silicon, point defect Hfᵢ, charge 0, spin 1, about C3v symmetry, nucleus: Si with 4 Si at 2.31 to 2.36 Å, 4.83 Å from the atom with the most spin, mean of 3 alike
functional: PBEsol on HSE06 geometries
remark: the ground state is unsure; sensitive to the k-mesh
N↑ − N↓ in the atom's Voronoi cell: 0.015 electrons